Computed values

crystal & case & functional & shortest N–S bond length, q = +5 [Å] & shortest N–S bond length, q = +4 [Å] & shortest N–S bond length, q = +3 [Å] & shortest N–S bond length, q = 0 [Å] & shortest N–S bond length, q = -1 [Å] & shortest N–Sb bond length, q = -3 [Å] \\
\hline
stibnite (antimony(III) sulfide) & Nᵢ center & r²SCAN+rVV10 & 1.62 & 1.65 & 1.67 & 1.66 & 1.69 & 2.05 \\